First-principles data

compound & symmetry & method & result \\
\hline
NaAlSbH & P6$_{3}$mc, hexagonal & CAM-B3LYP & softest optical mode frequency at q = 0 (negative if unstable) 37.29 1/cm \\
TiSi$_{3}$C$_{4}$ & P$\bar{4}$m2, tetragonal & PBEsol & elastic tensor component C$_{13}$ 138.8 GPa; elastic tensor component C$_{33}$ 343.8 GPa; elastic tensor component C$_{44}$ 74.74 GPa; VRH Poisson's ratio 0.300; longitudinal sound speed in the polycrystalline material 9.855 km s⁻¹; polycrystalline transverse sound velocity 5.265 km s⁻¹ \\